thermal ALD of Rh on Rh(111) from Rh(EtCp)(CO)2, then CH3CH2OH, doses: 10 Pa for 2 s then 100 Pa for 10 s, with 5 s purges by a mean-field microkinetic model on RPBE//rev-vdW-DF2 (worse than guessing on published processes) (remark: this model missed its lab check; the model has no sink for the precursor's carbon, so any that stays limits growth; unlimited, CVD-like growth from an endless supply of gas, with solid C favoured; may be a numerical spike) → net Rh growth per cycle (100 °C) 3.7 atoms/nm²